compound & symmetry & system & theory & remark & result \\
\hline
hexagonal Mn6YGe6 & P6/mmm & Va_{Ge}[0], site 2d at 1/3 2/3 0.5, Ge-rich & DFT-r2SCAN & - & formation energy of the unrelaxed defect 2.40 eV; change in total magnetic moment 2.7 Bohr magnetons \\
YInTeSe & R3m & - & r2SCAN+rVV10 & - & calculated direct gap E$_g$,dir with spin-orbit coupling included 1.63 eV \\
Ba8ZrTi7O24 & I4mm & Ba migration by the vacancy mechanism, charge: 2, path: the easiest & r2SCAN on a learned potential's paths & - & diffusion barrier 4.55 eV \\
W$_5$Ge$_3$(110) surface & I4/mcm & terminated by half a plane of Ge over W$_2$Ge & DFT-r2SCAN & - & shift of the outer Ge atoms toward the vacuum, relative to the slab midplane -0.06 Å \\
stillwellite-type BaBAsO$_5$(10$\bar{1}$0) surface & - & terminated by O over O and BaAs & DFT-r2SCAN & - & filled surface-state position with respect to the VB maximum 0.26 eV; directionally averaged tensile surface stress 0.9 N/m \\
Cs$_2$S$_2$O$_6$(11$\bar{2}$0) surface & P6$_3$mc & terminated by O over CsSO, from the bulk band edges & DFT-r2SCAN & - & ionization potential 7.04 eV \\
BiGaTeO$_6$ & P312 & F$_{O}$ & r2SCAN with HSE06 band edges & - & (+/-) transition level above the valence band 2.19 eV; (+/-) transition level below the conduction band 1.39 eV \\
Al$_3$O$_3$N & R$\bar{3}$m & N$_{i}$ & r2SCAN with HSE06 band edges & further charges may be stable & ZPL energy for hole capture by the -1 charge state 3.34 eV; structural relaxation energy after a defect of charge -1 captures a hole 1.62 eV; E$_{em}$ (radiative h⁺ capture, initial charge -1) 1.72 eV; emission linewidth at 300 K for hole capture by the -1 charge state 0.87 eV \\
Ba$_3$MgPtO$_6$(11$\bar{2}$0) surface & R$\bar{3}$c & terminated by 2 Ba over 2 O, from the bulk band edges & DFT-HSE06 & - & electron affinity χ -0.75 eV \\
Sr$_2$VO(AsO$_4$)$_2$(010) surface & Cc & terminated by 2 O over Sr and As, from the bulk band edges & DFT-HSE06 & - & ionization potential 6.92 eV \\
Cu2CdSiTe2S2 & Fmm2 & Cu vacancy & r2SCAN with HSE06 band edges & - & (0/-) acceptor level above the valence band 0.05 eV; (0/-) acceptor level below the conduction band 1.12 eV \\
ordered Ga$_{0.75}$Al$_{0.25}$N(11$\bar{1}$) surface & Cm & terminated by GaAlN$_2$ over Ga$_2$N$_2$, from the bulk band edges & DFT-HSE06 & - & electron affinity χ 2.71 eV \\
Ag$_{0.312}$Cu$_{2.688}$PS$_4$ & Pmn2$_1$ & configurationally random alloy & DFT-r2SCAN & - & mean atomic volume 17.6 Å3/atom \\
Lu$_3$AlO$_6$ & Cmc2$_1$ & Lu$_{i}$, defect formation energy minimized over growth conditions & r2SCAN with HSE06 band edges & - & defect formation energy of the -3 charge state for E$_F$ at the valence band edge 25.56 eV \\
β-Ga2O3 & C2/m & Hf on Ga's site next to Ti on Ga's site & DFT-r2SCAN & - & binding energy of the complex for Hf$_{Ga}$[+] + Ti$_{Ga}$[+] ⇌ (Hf$_{Ga}$–Ti$_{Ga}$)[2+] (positive means attraction) -0.28 eV; binding energy of the complex for Hf$_{Ga}$[+] + Ti$_{Ga}$[0] ⇌ (Hf$_{Ga}$–Ti$_{Ga}$)[+] (positive means attraction) 0.11 eV \\
K3NS2O6·H2O & P-1 & (01-1) surface, ending in O over 2 O, from the bulk band edges & DFT-HSE06 & - & electron affinity χ 0.08 eV \\